formula, case, method, remark, isotropic ¹⁷O hyperfine coupling a [MHz], axial ¹⁷O hyperfine coupling b (A∥ = a + 2b) [MHz]
monoclinic hafnium oxide, "Te(O), charge -1, spin 1/2, on the O site with 3 Hf at a mean 2.08 Å, about C1 symmetry, nucleus: O with 4 Hf at 2.10 to 2.27 Å, 2.1 Å from the atom with the most spin", r2SCAN on HSE06 geometries, in a test radical the isotropic part was over 25% off the all-electron value, -3.45, -6.41